DFT results

Crystal	System	Method	Remark	Result
buckled-dimer Si0.5Ge0.5(100)p(2×2) surface without adsorbates	C atom (bonded to H and 2 C) of intact adsorbed hexafluoroacetylacetone (enol), coverage 0.82 × 10¹⁴ cm⁻²	r2SCAN+rVV10	one random arrangement of the alloy	bond length C-H 1.08 Å; shortest bond length C-C 1.34 Å; longest bond length C-C 1.49 Å; height above the adsorbate-free surface's top heavy atom 2.2 Å
antipolar Pbca phase of ZrO2 with 3.12% of the cations replaced by Al, another 3.12% by Y and 1.56% of the O atoms removed for charge compensation	stress-free, Zr30AlYO63 SQS supercell, one configuration	DFT (LDA)	not checked against measurements	shortest edge of the pseudocubic cell 4.989 Å; middle edge of the pseudocubic cell 5.038 Å; longest edge of the pseudocubic cell 5.201 Å